Computed values

compound, space group, case, theory, V/N [Å^3/atom]
monoclinic C1 Si6 Sn3, #8, -, PET-OMAD-S (machine-learned potential), 21.5
GeSi5, Imm2, +3% uniaxial strain along [001], PBEsol, 20.7